Calculated properties

- SiO2/Si(110) interface with a nearby oxygen vacancy, 0.1 Å into the Si from interface 1, total charge 0, reaction: Si-Si + H2 → Si-H + H-Si: r2SCAN+rVV10 (remark: one path at one site in one model; not checked against measurements) energy of the initial state relative to the neutral site alone and H2 in the gas -0.06 eV, energy of the transition state relative to the neutral site alone and H2 in the gas 2.13 eV, energy of the final state relative to the neutral site alone and H2 in the gas -0.25 eV
- regular near-interface Ge–Ge bond in GeO2/Ge(001) model 2, 0.0 Å into the Ge from interface 1, total charge 0, reaction: Ge-Ge + H2 → Ge-H + H-Ge: r2SCAN+rVV10 (remark: one path at one site in one model; not checked against measurements) energy of the initial state relative to the neutral site alone and H2 in the gas 0.18 eV, energy of the transition state relative to the neutral site alone and H2 in the gas 2.31 eV, energy of the final state relative to the neutral site alone and H2 in the gas 0.73 eV
- single oxygen vacancy near the interface between (100)-oriented orthorhombic Hf0.5Zr0.5O2 and the amorphous Al2O3 beneath it, 2.3 Å into the amorphous Al2O3 from interface 1, total charge 0, reaction: the O vacancy + H2 → 2 H on its cations: HISS (remark: one path at one site in one model; not checked against measurements) energy of the initial state relative to the neutral site alone and H2 in the gas 0.57 eV, energy of the transition state relative to the neutral site alone and H2 in the gas 1.53 eV, energy of the final state relative to the neutral site alone and H2 in the gas -0.74 eV
- O vacancy defect near the polar-face SiO2/4H-SiC interface, model no. 3, 0.6 Å into the amorphous SiO2 from interface 2, the C face, (000-1), of 4H-SiC against SiO2, total charge 0, reaction: Si-C + H2 → Si-H + H-C: HISS (remark: one path at one site in one model; may include a change elsewhere in the stack; not checked against measurements) energy of the initial state relative to the neutral site alone and H2 in the gas 0.10 eV, energy of the transition state relative to the neutral site alone and H2 in the gas 3.04 eV, energy of the final state relative to the neutral site alone and H2 in the gas 0.43 eV